DFT results

PBE run on SiC (silicon carbide) (R3m, No. 160) finished: energy of formation = 0.43 eV per atom [measured: SiC (phase not stated): formation enthalpy = -65.3 kJ/mol (298 K, marked uncertain)]
SevenNet-0 (machine-learned potential) run on InAgBa2O4 (P4/mmm, No. 123) finished: energy of formation = -1.86 eV per atom